Computed values

Q: What does r2SCAN meta-GGA give for Ge on Si's site next to N on Si's site in diamond cubic Si (space group Fd-3m)?
A: The donor level (0/+) above Ev is 0.04 eV and the acceptor level (-/0) above Ev is 0.63 eV.

Task: estimate the HSE06 hybrid DFT result for a substitutional F impurity at the O site in Na2BeSiO4 (space group P21/c) (Wyckoff 4e, x = 0.06, y = 0.24, z = 0.38).
Answer: transition level (-/+) above Ev 5.60 eV and transition level (-/+) below Ec 0.93 eV

Q: What does r²SCAN with HSE06 band edges give for Sb on the W site in WSb2O6 (space group P-1) (2i position, fractional coordinates 0.27, 0.77, -0.0) (remark: further charges may be stable)?
A: The acceptor level (-/0) above Ev is 0.55 eV and the acceptor level (-/0) below Ec is 1.89 eV.

Task: estimate the r²SCAN+rVV10 with HSE06 band edges result for a substitutional N impurity at the Se site in Sb4(P2Se6)3 (space group P21/c) (Wyckoff 4e, x = 0.13, y = 0.15, z = 0.06) (remark: further charges may be stable).
Answer: acceptor level (-/0) above Ev 0.24 eV and acceptor level (-/0) below Ec 1.83 eV

Task: estimate the r²SCAN with HSE06 band edges result for a missing O atom in alpha-Mg2V2O7 (Wyckoff 4e, x = 0.25, y = 0.14, z = 0.68) (remark: further charges may be stable).
Answer: double donor level (+/2+) above Ev 2.49 eV, double donor level (+/2+) below Ec 2.30 eV, donor level (0/+) above Ev 3.58 eV and donor level (0/+) below Ec 1.20 eV

Q: What does r2SCAN meta-GGA give for Nb on Sn's site next to a vacancy of Sn in rutile SnO2 (space group P42/mnm) (remark: Nb_Sn–v_Sn can rearrange into a lower defect)?
A: The triple acceptor level (3-/2-) above Ev is 1.35 eV.

Q: What does HSE06 hybrid DFT give for a pair made of a substitutional Mo impurity at the W site and a missing W atom in tungstenite (WS2) (space group P63/mmc)?
A: The acceptor level (-/0) above Ev is 0.16 eV, the acceptor level (-/0) below Ec is 1.34 eV, the double acceptor level (2-/-) above Ev is 0.80 eV and the double acceptor level (2-/-) below Ec is 0.71 eV.

Task: estimate the r²SCAN with HSE06 band edges result for a substitutional Li impurity at the Sr site in Ba3SrZn2W2O12 (space group R3m) (remark: further charges may be stable).
Answer: transition level (-/+) above Ev 0.79 eV and transition level (-/+) below Ec 3.70 eV

Q: What does HSE06 hybrid DFT give for interstitial P in 4H-SiC (space group P63mc) (remark: further charges may be stable)?
A: The transition level (+/3+) above Ev is 1.03 eV, the transition level (+/3+) below Ec is 2.11 eV, the transition level (-/+) above Ev is 2.21 eV and the transition level (-/+) below Ec is 0.93 eV.

Q: What does DD-RSH-CAM give for Sr on the Ba site in barium strontium tungsten oxide Ba2SrWO6 (space group R-3)?
A: The transition level (0/2+) above Ev is 1.99 eV and the transition level (0/2+) below Ec is 3.76 eV.

Task: estimate the HSE06 hybrid DFT result for a substitutional Sr impurity at the Ag site in wurtz-stannite AgCd2GaS4 (remark: further charges may be stable).
Answer: donor level (0/+) above Ev 2.19 eV and donor level (0/+) below Ec 0.03 eV

Task: estimate the r²SCAN with HSE06 band edges result for a substitutional Al impurity at the Zn site in ordered Mg0.75Zn0.25S (space group P-43m).
Answer: donor level (0/+) above Ev 4.02 eV, donor level (0/+) below Ec 0.08 eV, acceptor level (-/0) above Ev 4.10 eV and acceptor level (-/0) below Ec 0.00 eV

Task: estimate the r2SCAN meta-GGA result for a pair made of a substitutional Mg impurity at the Hf site and a substitutional Ti impurity at the Hf site in polar orthorhombic HfO2 (space group Pca21) (remark: the host may rearrange around Mg_Hf–Ti_Hf(+1); a lower state of Mg_Hf–Ti_Hf(+1) may be missing; the host may rearrange around Mg_Hf–Ti_Hf(0)).
Answer: donor level (0/+) above Ev 0.02 eV

Q: What does HSE06 hybrid DFT give for Si vacancy in Mg3Si6P8 (space group P4332) (remark: further charges may be stable)?
A: The double donor level (+/2+) above Ev is 0.35 eV, the double donor level (+/2+) below Ec is 2.34 eV, the donor level (0/+) above Ev is 0.76 eV, the donor level (0/+) below Ec is 1.93 eV, the transition level (2-/0) above Ev is 2.09 eV and the transition level (2-/0) below Ec is 0.60 eV.

Q: What does HSE06 hybrid DFT give for Dy on Cd's site in CdS (space group P63mc) (site 2b at 1/3 2/3 0.17) (remark: 4f levels left out)?
A: The donor level (0/+) above Ev is 2.14 eV and the donor level (0/+) below Ec is 0.03 eV.

Task: estimate the HSE06 hybrid DFT result for O vacancy in 2H-CuScO2 (space group P63/mmc) (remark: further charges may be stable).
Answer: double donor level (+/2+) above Ev 0.57 eV, double donor level (+/2+) below Ec 3.10 eV, donor level (0/+) above Ev 1.09 eV and donor level (0/+) below Ec 2.58 eV